First-principles data

According to r2SCAN+rVV10, Zr(NEtMe)4 adsorbed on α-quartz SiO2(0001) with 9.7 geminal silanols per nm² (adsorbed as the whole molecule, 0.70 per square nanometre) (remark: at best metastable, as a reacted form is lower in r2SCAN+rVV10) has a min. nonbonded d(Zr···O), Zr in adsorbate, O in surface of 3.48 angstrom, a largest Δr(Zr–N) upon adsorption of -0.023 angstrom and a largest Δr(C–H) upon adsorption of 0.010 angstrom.